| Compound | Space group | System | Method | Remark | Result |
|---|---|---|---|---|---|
| cubic vanadium carbide (VC) | Fm-3m, cubic | H$_{\mathrm{i}}$, H at its preferred site, with 1 C in its coordination shell | r2SCAN | run without spin, though r2SCAN would give the crystal moments | partial charge on hydrogen from Bader analysis -0.11 e; H Bader volume 2.3 Å3 |
| polar o-Hf$_{0.5}$Zr$_{0.5}$O$_{2}$ with 12.5% of the cations replaced by La and 3.12% of the O sites left vacant as compensation | - | fully relaxed Hf$_{14}$Zr$_{14}$La$_{4}$O$_{62}$ supercell, one special quasi-random structure | r2SCAN+rVV10 | - | average QTAIM atomic charge of La 2.15 e; average QTAIM atomic charge of Hf 2.73 e; average QTAIM atomic charge of Zr 2.67 e; average QTAIM atomic charge of O -1.36 e |